Calculated properties

[HSE06] cubic diamond (carbon), Y substitutional (YC), charge +2, spin 3/2, about C3v symmetry, nucleus: Y with 12 C at 2.00 to 2.61 Å, part of the defect, 2.0 Å from the atom with the most spin (remark: hardly checked against measurements for such a metal; the ground state is unsure; the orbital term is left out, and may be large; the isotropic part lacks core polarization): ⁸⁹Y principal hyperfine coupling constant (smallest in magnitude) = -179 MHz, ⁸⁹Y HFC principal value (middle in magnitude) = -193 MHz, ⁸⁹Y hyperfine A-tensor eigenvalue of largest magnitude = -193 MHz
[HSE06] bixbyite yttria, substitutional Cl on the O site (ClO), charge -1, spin 1, about C1 symmetry, nucleus: Y with 6 O at 2.23 to 2.37 Å, 3.53 Å from the atom with the most spin, mean of 2 alike (remark: hardly checked against measurements for such a metal; the orbital term is left out, and may be large; the isotropic part lacks core polarization): ⁸⁹Y principal hyperfine coupling constant (smallest in magnitude) = -10.6 MHz, ⁸⁹Y HFC principal value (middle in magnitude) = -11.2 MHz, ⁸⁹Y hyperfine A-tensor eigenvalue of largest magnitude = -15.8 MHz